AlN(000-1) surface with hydrogen adatoms, neutral P atom on N's site, H coverage of 3/4 monolayer, surface supercell of 1.00 nm²; rev-vdW-DF2//r²SCAN+rVV10 (remark: r2SCAN+rVV10 missed its lab check; includes a rearrangement of the surface); surface segregation energy from the fifth atomic layer to a covered site (negative if favourable): -0.95 eV; segregation energy E(threefold top-layer site) − E(atomic layer 5): -2.21 eV; third-atomic-layer segregation energy referenced to the fifth atomic layer (negative if exothermic): -0.15 eV